[r²SCAN on r²SCAN+rVV10 geometries] W(110) slab with a p(2×1) array of O adatoms in threefold-coordinated hollows (½ monolayer), surface O atom (bonded to 3 W, and to Ti of the adsorbate; 0.3 Å above the adsorbate-free surface's top heavy atom; one of 2 alike) beside the adsorbed product of the step TiCl4 → TiCl3* + Cl*, at a coverage of 0.88/nm² (remark: the product may have lower forms): Bader charge of O (ground state) = -1.18 e, Bader charge of O (with the core hole, counting its charge) = -0.79 e, range of the initial-state O 1s shifts over the like atoms (highest less lowest) = 0.19 eV
[r2SCAN meta-GGA] InP (indium(III) phosphide), defect pair of a substitutional O impurity at the P site and a substitutional Si impurity at the In site, charge 0, atom: O with 1 Si at 1.62 Å and 1 In at 2.25 Å, part of the defect: Bader charge of O (ground state) = -1.48 e
[r²SCAN on r²SCAN+rVV10 geometries] α-cristobalite SiO₂(101) with 4.9 Q³ silanols/nm², surface O atom (bonded to H and Si, and to Ga of the adsorbate; donating an H bond to O; 0.1 Å below the adsorbate-free surface's top heavy atom) beside the adsorbed product of the step O-GaCl2* + Sb(SiMe3)3 → O-GaCl(Sb(SiMe3)2)* + SiMe3Cl (earlier: GaCl3 monomer binds at O-H and loses Cl as HCl), at a coverage of 0.61/nm² (remark: the product may have lower forms): Bader charge of O (ground state) = -1.46 e
[r2SCAN meta-GGA] rhombohedral perovskite LAO, aluminum–oxygen divacancy, charge -3, atom: O with 1 Al at 1.81 Å and 4 La at 2.40 to 2.70 Å, 2.0 Å from the defect (remark: the vacancy's electrons may be shared out unevenly): Bader charge of O (ground state) = -1.46 e, change in the Bader charge of O (from the perfect crystal) = 0.09 e
[r2SCAN meta-GGA] m-hafnia, defect pair of a substitutional Ba impurity at the Hf site and an O-site vacancy, O site (3 × Hf, 2.04–2.14 Å), q = 0: Bader charge of O (one atom 3.7 Å from the defect's centre) = -1.30 e, Bader charge of O (one atom 3.8 Å from the defect's centre) = -1.36 e, Bader charge of O (one atom 4.8 Å from the defect's centre) = -1.33 e
[r2SCAN meta-GGA] HfZrO₄ (HZO) [Pc, no. 7], defect pair of a substitutional La impurity at the Zr site and a substitutional Ti impurity at the Hf site, polar orthorhombic phase, Hf and Zr in alternate (001) planes, charge -1, atom: O with 2 Hf at 2.10 to 2.23 Å, 1 Zr at 2.17 Å and 1 La at 2.44 Å, 2.4 Å from the defect: Bader charge of O (ground state) = -1.34 e, change in the Bader charge of O (from the perfect crystal) = 0.00 e
[r²SCAN on r²SCAN+rVV10 geometries] (0001)-oriented hexagonal La₂O₃ with a hydroxylated surface carrying 10.0 OH sites per nm², surface O atom (bonded to 2 La, and to Zr of the adsorbate; 0.2 Å below the adsorbate-free surface's top heavy atom) beside the adsorbed product of the step O-Zr(NMe2)3* + H2O → O-Zr(NMe2)2(OH)* + HNMe2 (earlier: Zr(NMe2)4 binds at O-H and loses NMe2 as HNMe2), at a coverage of 0.83/nm² (remark: one of several forms of this termination; the surface is metastable, as it has a lower form; the product may have lower forms): Bader charge of O (ground state) = -1.31 e
[r²SCAN on r²SCAN+rVV10 geometries] clean GaAs(110) slab, O atom (bonded to Ga and As of the surface) of adsorbed atomic O, at a coverage of 0.74/nm² (remark: a bond of the surface opens): Bader charge of O (ground state) = -1.17 e, Bader charge of O (with the core hole, counting its charge) = -0.73 e, adsorbate's gain of Bader electrons with the core hole (which overstates the charge transfer) = 0.57
[r²SCAN on r²SCAN+rVV10 geometries] bare α-Al₂O₃ (11̄02) substrate, O atom (bonded to C, and to Al of the surface) of intact adsorbed acetic acid, at a coverage of 0.82/nm² (remark: at best metastable, as a reacted form is lower): Bader charge of O (ground state) = -1.38 e, Bader charge of O (with the core hole, counting its charge) = -0.77 e, adsorbate's gain of Bader electrons with the core hole (which overstates the charge transfer) = 0.25
[r²SCAN on r²SCAN+rVV10 geometries] AlN(0001) with 75% OH and 25% H₂O on the top-layer Al sites, surface O atom (bonded to H and Al; accepting an H bond from O, donating an H bond to Cl; 0.1 Å below the adsorbate-free surface's top heavy atom) beside reacted SiH2Cl2 (split into ClH2Si (on O) and Cl (with no bond to the surface)), at a coverage of 1.00/nm² (remark: the slab has an unscreened polarization field; the surface is metastable, as it has a lower form; other products may be lower): Bader charge of O (ground state) = -1.45 e, Bader charge of O (with the core hole, counting its charge) = -0.92 e
[r2SCAN meta-GGA] Cu [Fm-3m], cleavage through a sheet of interstitial O in the (100) plane, 3.92 O per nm² or 1 per 4 primitive cells of the plane, neutral cell, cut between atomic planes 1.79 Å apart, with O in the crystal before cleaving: Bader charge of O = -1.14 e, shortest O-Cu distance = 1.926 Å, expansion normal to the sheet = 0.36 Å
[r²SCAN on r²SCAN+rVV10 geometries] Ru(0001), with a quarter layer of O in hcp hollows (2×2), O atom (bonded to C; one of 3 alike) of intact adsorbed Cr(CO)6, coverage 0.99 per nm² (remark: at best metastable, as a reacted form is lower): Bader charge of O (ground state) = -1.11 e, Bader charge of O (with the core hole, counting its charge) = -0.71 e, adsorbate's gain of Bader electrons with the core hole (which overstates the charge transfer) = 0.87
[r2SCAN meta-GGA] Ti₃AlC(001)/a-HfO₂/Ti₃AlC(001) stack, O atom (bonded to 3 Hf at 2.03 to 2.29 Å; 3.3 Å from the defect's centre; 4.4 Å into the amorphous HfO2 from the electrode's outer plane) at interstitial O (1.8 Å into the amorphous HfO2 from the electrode's outer plane) in a stack (remark: one small model of the interface; the stack's own moments are left out): Bader charge of O (ground state) = -1.36 e, gain of electrons on the atom with a core hole (in the bands within about 1 eV of the Fermi level) = 0.00
[r²SCAN on r²SCAN+rVV10 geometries] adsorbate-free (100) surface of Si₀.₅Ge₀.₅ with p(2×2)-ordered tilted dimers, O atom (bonded to 2 O) of intact adsorbed O3, at a coverage of 0.82/nm² (remark: one random arrangement of the alloy; at best metastable, as a reacted form is lower): Bader charge of O (ground state) = -0.06 e
[r²SCAN on r²SCAN+rVV10 geometries] clean wz-ZnO(101̄0) surface, surface O atom (bonded to 3 Zn, and to Si of the adsorbate; 0.1 Å above the adsorbate-free surface's top heavy atom) beside the adsorbed product of the step SiH(NMe2)3 → SiH(NMe2)2* + NMe2*, at a coverage of 0.75/nm² (remark: the product may have lower forms): Bader charge of O (ground state) = -1.50 e, Bader charge of O (with the core hole, counting its charge) = -0.91 e
[r²SCAN on r²SCAN+rVV10 geometries] amorphous Ta2O5 with 4.7 OH per nm², surface O atom (bonded to 2 Ta, and to Mo of the adsorbate; 2.9 Å below the adsorbate-free surface's top heavy atom) beside intact adsorbed MoO2Cl2, coverage 0.79 per nm² (remark: one small patch, and a learned potential made the glass; the surface is metastable, as it has a lower form): Bader charge of O (ground state) = -1.22 e, Bader charge of O (with the core hole, counting its charge) = -0.76 e
[r²SCAN on r²SCAN+rVV10 geometries] clean NiAl(110) slab, O atom (bonded to H and C, and to Al of the surface) of intact adsorbed phenol, at a coverage of 1.08/nm²: Bader charge of O (ground state) = -1.30 e, Bader charge of O (with the core hole, counting its charge) = -0.88 e, adsorbate's gain of Bader electrons with the core hole (which overstates the charge transfer) = 0.41
[r²SCAN on r²SCAN+rVV10 geometries] clean (010) surface of β-Ga₂O₃, surface O atom (bonded to 4 Ga; 1.6 Å below the adsorbate-free surface's top heavy atom) beside reacted H2 (split into H (on Ga) and H (on O)), at a coverage of 0.73/nm² (remark: the surface is metastable, as it has a lower form; other products may be lower): Bader charge of O (ground state) = -1.30 e, Bader charge of O (with the core hole, counting its charge) = -0.81 e
[r²SCAN on r²SCAN+rVV10 geometries] amorphous InGaZnO₄ with a surface OH density of 6.9 nm⁻², surface O atom (bonded to Ga and In, and to Ga of the adsorbate; 0.4 Å below the adsorbate-free surface's top heavy atom; one of 2 alike) beside the adsorbed product of the step O-H* + O-GaEt2* → (O)2GaEt* + C2H6 (earlier: GaEt3 binds at O-H and loses Et as C2H6), at a coverage of 0.86/nm² (remark: one small patch, and a learned potential made the glass; the surface is metastable, as it has a lower form; the product may have lower forms): Bader charge of O (ground state) = -1.23 e, Bader charge of O (with the core hole, counting its charge) = -0.76 e, range of the initial-state O 1s shifts over the like atoms (highest less lowest) = 0.07 eV
[r²SCAN on r²SCAN+rVV10 geometries] OH-terminated m-ZrO₂(001) (7.5 bridging OH nm⁻²), surface O atom (bonded to 2 Zr, and to Al of the adsorbate; 0.6 Å below the adsorbate-free surface's top heavy atom) beside the adsorbed product of the step O-H* + AlMe2Cl → O-AlMeCl* + CH4, at a coverage of 0.93/nm² (remark: the product may have lower forms): Bader charge of O (ground state) = -1.45 e, Bader charge of O (with the core hole, counting its charge) = -0.87 e
[r2SCAN meta-GGA] cubic yttria, defect pair of a substitutional Ge impurity at the Y site and a substitutional Hf impurity at the Y site, q = -2, Y sites with Y–O = 2.28 Å (×6) and Y–O = 2.25–2.33 Å (×6), respectively: Bader charge of O (one atom 1.5 Å from the defect's centre) = -1.37 e, Bader charge of O (one atom 1.9 Å from the defect's centre) = -1.41 e, Bader charge of O (mean over 3 atoms 2.9 Å from the defect's centre) = -1.44 e, Bader charge of Y (mean over 2 atoms 2.9 Å from the defect's centre) = 2.21 e, Bader charge of Y (one atom 3.2 Å from the defect's centre) = 2.15 e, Bader charge of O (one atom 3.4 Å from the defect's centre) = -1.44 e
[r2SCAN meta-GGA] alpha-stannous oxide [P4/nmm, no. 129], defect pair of a substitutional F impurity at the O site and a substitutional K impurity at the Sn site, defect charge of 0: Bader charge of O (mean over 2 atoms 2.4 Å from the defect's centre) = -1.30 e, Bader charge of Sn (one atom 2.9 Å from the defect's centre) = 1.34 e, Bader charge of Sn (mean over 2 atoms 3.0 Å from the defect's centre) = 1.33 e, Bader charge of O (one atom 3.1 Å from the defect's centre) = -1.31 e, Bader charge of O (mean over 2 atoms 3.4 Å from the defect's centre) = -1.31 e, Bader charge of Sn (mean over 2 atoms 3.8 Å from the defect's centre) = 1.31 e
[r²SCAN on r²SCAN+rVV10 geometries] OH/H-terminated Ge(100)-(2×1) (one of each per dimer, all OH on the same side of the dimer row), surface O atom (bonded to Ge, and to Zr of the adsorbate; level with the adsorbate-free surface's top heavy atom) beside the adsorbed product of the step O-H* + Zr(NMe2)4 → O-Zr(NMe2)3* + HNMe2, at a coverage of 0.78/nm² (remark: the product may have lower forms): Bader charge of O (ground state) = -1.28 e, Bader charge of O (with the core hole, counting its charge) = -0.78 e
[r2SCAN meta-GGA] MgO (magnesia), defect pair of a substitutional Sc impurity at the Mg site and a Mg-site vacancy, defect charge of -1: Bader charge of O (mean over 2 atoms 1.6 Å from the defect's centre) = -1.55 e, Bader charge of O (mean over 2 atoms 2.6 Å from the defect's centre) = -1.61 e, Bader charge of O (mean over 2 atoms 2.7 Å from the defect's centre) = -1.64 e, Bader charge of O (mean over 4 atoms 3.4 Å from the defect's centre) = -1.63 e, Bader charge of Mg (mean over 4 atoms 3.8 Å from the defect's centre) = 1.67 e, Bader charge of Mg (one atom 4.3 Å from the defect's centre) = 1.67 e
[r2SCAN meta-GGA] hafnon (hafnium orthosilicate), defect pair of a substitutional F impurity at the O site and a substitutional La impurity at the Hf site, defect charge of 0: Bader charge of O (one atom 2.3 Å from the defect's centre) = -1.50 e, Bader charge of O (mean over 2 atoms 2.5 Å from the defect's centre) = -1.50 e, Bader charge of O (mean over 2 atoms 2.6 Å from the defect's centre) = -1.49 e, Bader charge of Si (one atom 2.8 Å from the defect's centre) = 3.19 e, Bader charge of Hf (one atom 3.0 Å from the defect's centre) = 2.73 e, Bader charge of O (mean over 2 atoms 3.3 Å from the defect's centre) = -1.49 e
[r²SCAN on r²SCAN+rVV10 geometries] clean (0001) surface of β-Si₃N₄, O atom (bonded to C, and to Si of the surface; one of 2 alike) of intact adsorbed CoCp(CO)2, at a coverage of 0.67/nm² (remark: the surface is metastable, as it has a lower form): Bader charge of O (ground state) = -1.32 e, Bader charge of O (with the core hole, counting its charge) = -0.78 e, adsorbate's gain of Bader electrons with the core hole (which overstates the charge transfer) = 0.38
[r²SCAN on r²SCAN+rVV10 geometries] bare rutile TiO2(110), surface O atom (bonded to H and 2 Ti; level with the adsorbate-free surface's top heavy atom) beside reacted HCOOH (split into CHO2 (on Ti) and H (on O)), coverage 0.87 per nm² (remark: other products may be lower): Bader charge of O (ground state) = -1.27 e, Bader charge of O (with the core hole, counting its charge) = -0.80 e